Crystal, Symmetry, Case, Theory, Remark, Result
bare monoclinic-phase ZrO2 (-111) substrate, -, "C atom (in C3H9Si; bonded to 3 H and Si; one of 3 alike) of reacted SiMe3(NHSiMe3) (split into C3H9Si (on O) and C3H10NSi (on Zr)), surface coverage 0.75 nm⁻²", r2SCAN ΔSCF on r2SCAN+rVV10 geometries, not checked against measurements; other products may be lower, core-level C 1s binding-energy shift (relative to C bonded to 3 H and Si in gaseous SiMe3(NHSiMe3)) -0.27 eV; initial-state part of the C 1s shift (relative to C bonded to 3 H and Si in gaseous SiMe3(NHSiMe3)) 0.68 eV; final-state (screening) part of the C 1s shift (relative to C bonded to 3 H and Si in gaseous SiMe3(NHSiMe3)) -0.95 eV
clean CoSi2(111) surface with Si–Co–Si trilayer termination, -, "C atom (bonded to 2 O and C) of intact adsorbed acetic acid, surface coverage 0.91 nm⁻²", RPBE ΔSCF on r2SCAN+rVV10 geometries, "not checked against measurements; at best metastable, as a reacted form is lower", C 1s binding energy shift with respect to C bound to 2 O and another C in gaseous AcOH (adsorbate-free surface's work function added) -2.44 eV
bare GaN (10-10) substrate, -, "C atom (in C2H6N; bonded to 3 H and N; one of 2 alike) of the adsorbed product of the step Hf(NMe2)4 → Hf(NMe2)3* + NMe2*, surface coverage 1.01 nm⁻²", PBEsol ΔSCF on r2SCAN+rVV10 geometries, not checked against measurements; the product may have lower forms, C 1s binding energy minus that of C bonded to 3 H and one N in Hf(NMe2)4 gas -0.63 eV
bare monoclinic-phase HfO2 (001) substrate, -, "C atom (bonded to 2 O and C, and to O of the surface) of intact adsorbed acetic acid, surface coverage 0.95 nm⁻²", PBEsol ΔSCF on r2SCAN+rVV10 geometries, "not checked against measurements; the surface is metastable, as it has a lower form; at best metastable, as a reacted form is lower; a bond of the surface opens", C 1s core-electron binding energy shift (ΔCEBE) relative to C bound to 2 O and C in an isolated AcOH molecule -0.08 eV
bare Mo(110) surface, -, "C atom (bonded to 2 O and C, and to Mo of the surface) of intact adsorbed CF3COOH, surface coverage 0.89 nm⁻²", r2SCAN ΔSCF on r2SCAN+rVV10 geometries, not checked against measurements, C 1s binding energy shift with respect to C bound to 2 O and another C in gaseous CF3COOH (adsorbate-free surface's work function added) -5.11 eV; initial-state part of the C 1s XPS chemical shift relative to carbon with 2 O and one C as bonded neighbors in CF3COOH vapor (work function of the surface before adsorption added) -1.22 eV; final-state part of ΔBE(C 1s) vs. C bonded to 2 O and C in CF3COOH(g) (work function Φ of the adsorbate-free surface added) -3.89 eV
bare (0001)-oriented β-Si3N4 surface, -, "C atom (in C3H9Si; bonded to 3 H and Si; C-Si 1.87 Å) of the adsorbed product of the step SiMe3(NMe2) → SiMe3* + NMe2*, surface coverage 0.67 nm⁻²", r2SCAN ΔSCF on r2SCAN+rVV10 geometries, "not checked against measurements; the surface is metastable, as it has a lower form; the product may have lower forms", "C 1s BE shift referenced to C attached to 3 H and one Si in TMSDMA vapor 0.07 eV; C 1s BE shift (initial-state only, vs. C bound to 3 H and Si in TMSDMA gas) 1.24 eV; relaxation contribution to the C 1s XPS chemical shift (referenced to C with 3 H and one Si as bonded neighbors in TMSDMA vapor) -1.17 eV"
"bare NiSi(010), in the setting Pnma, whose b is the shortest axis", -, "C atom (bonded to O, and to Ni of the surface) of intact adsorbed CO, coverage 0.89 per nm²", r2SCAN ΔSCF on r2SCAN+rVV10 geometries, "not checked against measurements; the thin slab distorts; the surface is metastable, as it has a lower form", "C 1s binding energy shift relative to C bonded to O in gas-phase CO (work function of the adsorbate-free surface added) -5.41 eV; C 1s XPS shift due to initial-state effects, relative to O-bound C in CO vapor, after adding the work function of the surface without adsorbate 0.44 eV; final-state contribution to the C 1s core-level shift relative to C bonded to O in gas-phase CO, with the work function of the adsorbate-free surface added -5.85 eV"
"Al2O3 (amorphous, 7.2 surface OH per nm²)", -, "C atom (in C12H31N4W; bonded to N and 3 C; one of 2 alike) of reacted W(NtBu)2(NMe2)2 (turned into C12H31N4W (with H from the slab, on O)), surface coverage 0.45 nm⁻²", r2SCAN ΔSCF on r2SCAN+rVV10 geometries, "not checked against measurements; one small patch, and a learned potential made the glass; the surface is metastable, as it has a lower form; other products may be lower", core-level C 1s binding-energy shift (relative to C bonded to N and 3 C in gaseous W(NtBu)2(NMe2)2) 0.38 eV; initial-state part of the C 1s shift (relative to C bonded to N and 3 C in gaseous W(NtBu)2(NMe2)2) 0.86 eV; final-state (screening) part of the C 1s shift (relative to C bonded to N and 3 C in gaseous W(NtBu)2(NMe2)2) -0.48 eV
"TiSi2(001) (Strukturbericht C54, clean surface)", -, "C atom (in C2H5; bonded to 2 H and C, and to Si of the surface) of reacted GaEt3 (split into C4H10Ga (on Si and Ti) and C2H5 (on Si and Ti)), surface coverage 0.64 nm⁻²", PBEsol ΔSCF on r2SCAN+rVV10 geometries, "not checked against measurements; the thin slab distorts; the surface is metastable, as it has a lower form; other products may be lower", "core-level C 1s binding-energy shift (relative to C bonded to 2 H, C and Ga in gaseous GaEt3, after adding the adsorbate-free surface's work function) -1.44 eV"
4H-SiC(11-20)/SiO2 interface structure, -, C atom (bonded to 4 Si at 1.87 to 1.88 Å; 0.8 Å into the 4H-SiC from the interface) in a stack, HSE06 ΔSCF, atoms' shifts narrowly missed their lab check; one small model of the interface, carbon 1s binding energy minus its average over the interior of the 4H-SiC 0.11 eV
C, Fd-3m, "As on C's site next to O on C's site, charge +1, atom: C with 1 O at 1.42 Å and 3 C at 1.49 to 1.59 Å, 1.4 Å from the defect", HSE06 ΔSCF on r2SCAN geometries, such values missed their lab check, C 1s XPS chemical shift relative to the defect-free host 2.85 eV
bare Ru(0001) surface, -, "C atom (bonded to 2 H, C and I) of intact adsorbed EtI, surface coverage 0.99 nm⁻²", r2SCAN ΔSCF on r2SCAN+rVV10 geometries, "not checked against measurements; at best metastable, as a reacted form is lower", "core-level C 1s binding-energy shift (relative to C bonded to 2 H, C and I in gaseous EtI, after adding the adsorbate-free surface's work function) -2.68 eV; initial-state part of the C 1s shift (relative to C bonded to 2 H, C and I in gaseous EtI, after adding the adsorbate-free surface's work function) 0.92 eV; final-state (screening) part of the C 1s shift (relative to C bonded to 2 H, C and I in gaseous EtI, after adding the adsorbate-free surface's work function) -3.60 eV"
bare Cu(111) surface, -, "C atom (in C6H15InN; bonded to 2 H, C and In) of reacted (3-dimethylaminopropyl)dimethylindium (split into C6H15InN (on Cu) and CH3 (on Cu)), surface coverage 1.14 nm⁻²", r2SCAN ΔSCF on r2SCAN+rVV10 geometries, not checked against measurements; other products may be lower, "core-level C 1s binding-energy shift (relative to C bonded to 2 H, C and In in gaseous InMe2(dmp), after adding the adsorbate-free surface's work function) -0.34 eV; initial-state part of the C 1s shift (relative to C bonded to 2 H, C and In in gaseous InMe2(dmp), after adding the adsorbate-free surface's work function) 1.68 eV; final-state (screening) part of the C 1s shift (relative to C bonded to 2 H, C and In in gaseous InMe2(dmp), after adding the adsorbate-free surface's work function) -2.02 eV"
bare TiN (100) substrate, -, "C atom (bonded to 3 H and C; one of 4 alike) of intact adsorbed SiH3(NiPr2), surface coverage 0.86 nm⁻²", PBEsol ΔSCF on r2SCAN+rVV10 geometries, "not checked against measurements; the hole is probably overscreened in this small cell; a charge-transfer final state, so the main line may lie higher", C 1s binding energy shift with respect to C bound to 3 H and another C in gaseous SiH3(NiPr2) (adsorbate-free surface's work function added) -1.35 eV
"Ge(100)-(2×1), with one OH and one H on each dimer, and every OH on the same side of the row", -, "C atom (in C6H18HfN3; bonded to 3 H and N; one of 6 alike) of the adsorbed product of the step O-H* + Hf(NMe2)4 → O-Hf(NMe2)3* + HNMe2, coverage 0.78 per nm²", PBEsol ΔSCF on r2SCAN+rVV10 geometries, not checked against measurements; the product may have lower forms, C 1s binding energy minus that of C bonded to 3 H and one N in Hf(NMe2)4 gas -0.75 eV
(101)-oriented α-cristobalite SiO2 with 4.9 × 10¹⁴ surface F atoms/cm², -, "C atom (bonded to H, N and C; one of 2 alike) of intact adsorbed pyridine, surface coverage 0.61 nm⁻²", r2SCAN ΔSCF on r2SCAN+rVV10 geometries, not checked against measurements, "core-level C 1s binding-energy shift (relative to C bonded to H, N and C in gaseous pyridine) 1.07 eV; initial-state part of the C 1s shift (relative to C bonded to H, N and C in gaseous pyridine) 1.84 eV; final-state (screening) part of the C 1s shift (relative to C bonded to H, N and C in gaseous pyridine) -0.77 eV"
HZO, "Pc, No. 7", "complex formed by a carbon-on-oxygen substitution and a fluorine-on-oxygen substitution (C_O–F_O), polar orthorhombic phase, Hf and Zr in alternate (001) planes, charge -3, on the O site with 2 Hf at 2.12 to 2.24 Å and 2 Zr at 2.15 to 2.26 Å and the O site with 2 Hf at 2.04 to 2.13 Å and 1 Zr at 2.17 Å, atom: C with 2 Hf at 2.10 to 2.11 Å, 2 Zr at 2.11 to 2.13 Å and 3 O at 2.66 to 2.72 Å, part of the defect", PBEsol ΔSCF on r2SCAN geometries, such values missed their lab check, C 1s core-level binding energy shift relative to substitutional C on the O site in charge state -2 -0.02 eV
"InGaZnO4 (amorphous, 6.9 surface OH per nm²)", -, "C atom (bonded to 3 H and C; one of 3 alike) of intact adsorbed GaEt3, surface coverage 0.86 nm⁻²", r2SCAN ΔSCF on r2SCAN+rVV10 geometries, "not checked against measurements; one small patch, and a learned potential made the glass; the surface is metastable, as it has a lower form", C 1s binding energy shift relative to C bonded to 3 H and C in gas-phase GaEt3 -1.10 eV; initial-state part of the C 1s shift (relative to C bonded to 3 H and C in gaseous GaEt3) -0.08 eV; final-state (screening) part of the C 1s shift (relative to C bonded to 3 H and C in gaseous GaEt3) -1.02 eV
"(OH + H)/Si(100)-(2×1) (one pair per dimer, all OH on one side of the row)", -, "C atom (in C6H19N3Sn; bonded to 3 H and N; one of 6 alike) of reacted Sn(NMe2)4 (split into C6H19N3Sn (with H from the slab, on Si) and C2H6N (on Si)), surface coverage 0.85 nm⁻²", r2SCAN ΔSCF on r2SCAN+rVV10 geometries, not checked against measurements; other products may be lower, "ΔBE(C 1s) relative to C bound to 3 H and N in TDMASn vapor -0.44 eV; initial-state term of the carbon 1s core-level shift (CLS), taking carbon bonded to 3 H and N in an isolated Sn[N(CH₃)₂]₄ molecule as zero 0.96 eV; final-state (screening) part of the C 1s shift (relative to C bonded to 3 H and N in gaseous Sn(NMe2)4) -1.40 eV"
4H-SiC, P63mc, "vacancy of C next to interstitial H, 4H polytype, charge +3, on the C site with 4 Si at 1.89 Å, atom: C with 4 Si at 1.82 to 1.94 Å, 3.1 Å from the defect", r2SCAN ΔSCF, such values missed their lab check, "C 1s core-level shift relative to the same site in the perfect crystal 1.45 eV; C 1s core-level binding energy shift relative to the average over C sites in the perfect crystal 1.48 eV; initial-state component of the carbon 1s XPS chemical shift, referenced to the same crystallographic site in the defect-free host 1.55 eV; final-state term of the C 1s CLS (referenced to the equivalent site in the defect-free bulk) -0.10 eV"
Ir(111) with a quarter monolayer of O adsorbed at fcc hollows in a (2×2) pattern, -, "C atom (in C14H17Ru; bonded to 2 H and C, and to Ir of the surface) of the adsorbed product of the step Ru(EtCp)2 → C14H17Ru* + H* (Ru(EtCp)2 dissociates at a C-H bond of an ethyl's CH3), surface coverage 0.98 nm⁻²", r2SCAN ΔSCF on r2SCAN+rVV10 geometries, not checked against measurements; the product may have lower forms, "core-level C 1s binding-energy shift (relative to C bonded to 2 H and 2 C in gaseous Ru(EtCp)2, after adding the adsorbate-free surface's work function) -1.99 eV; initial-state part of the C 1s shift (relative to C bonded to 2 H and 2 C in gaseous Ru(EtCp)2, after adding the adsorbate-free surface's work function) 1.03 eV; final-state (screening) part of the C 1s shift (relative to C bonded to 2 H and 2 C in gaseous Ru(EtCp)2, after adding the adsorbate-free surface's work function) -3.02 eV"
bare Rh(111) surface, -, "C atom (in C6H14NSi; bonded to H, N and 2 C; one of 2 alike) of reacted SiH3(NiPr2) (split into C6H14NSi (on Rh) and 3 × H (on Rh)), surface coverage 1.01 nm⁻²", r2SCAN ΔSCF on r2SCAN+rVV10 geometries, "not checked against measurements; other products may be lower; the hole is probably overscreened in this small cell; a charge-transfer final state, so the main line may lie higher", "core-level C 1s binding-energy shift (relative to C bonded to H, N and 2 C in gaseous SiH3(NiPr2), after adding the adsorbate-free surface's work function) -0.34 eV; final-state (screening) part of the C 1s shift (relative to C bonded to H, N and 2 C in gaseous SiH3(NiPr2), after adding the adsorbate-free surface's work function) -1.44 eV"
hydroxylated wurtzite ZnO(0001) with a bridging OH density of 5.6 × 10¹⁴ cm⁻², -, "C atom (in C2H6GaO; bonded to 2 H, C and Ga) of the adsorbed product of the step O-GaEt2* + H2O → O-GaEt(OH)* + C2H6 (earlier: GaEt3 binds at O-H and loses Et as C2H6), surface coverage 0.92 nm⁻²", r2SCAN ΔSCF on r2SCAN+rVV10 geometries, not checked against measurements; the slab has an unscreened polarization field; the product may have lower forms, "core-level C 1s binding-energy shift (relative to C bonded to 2 H, C and Ga in gaseous GaEt3) -1.92 eV; initial-state part of the C 1s shift (relative to C bonded to 2 H, C and Ga in gaseous GaEt3) -1.01 eV; final-state (screening) part of the C 1s shift (relative to C bonded to 2 H, C and Ga in gaseous GaEt3) -0.91 eV"
bare RuAl (110) substrate, -, "C atom (bonded to 2 C and 2 Co) of intact adsorbed dicobalt hexacarbonyl tert-butylacetylene, surface coverage 1.00 nm⁻²", r2SCAN ΔSCF on r2SCAN+rVV10 geometries, "not checked against measurements; at best metastable, as a reacted form is lower", "core-level C 1s binding-energy shift (relative to C bonded to 2 C and 2 Co in gaseous CCTBA, after adding the adsorbate-free surface's work function) -1.90 eV; initial-state part of the C 1s shift (relative to C bonded to 2 C and 2 Co in gaseous CCTBA, after adding the adsorbate-free surface's work function) 0.07 eV; final-state (screening) part of the C 1s shift (relative to C bonded to 2 C and 2 Co in gaseous CCTBA, after adding the adsorbate-free surface's work function) -1.97 eV"
bare GaAs(110), -, "C atom (in C2H5; bonded to 3 H and C) of reacted ZnEt2 (split into C2H5Zn (on As) and C2H5 (on Ga)), coverage 0.74 per nm²", HSE06 ΔSCF on r2SCAN+rVV10 geometries, not checked against measurements; other products may be lower, core-level C 1s binding-energy shift (relative to C bonded to 3 H and C in gaseous ZnEt2) -1.09 eV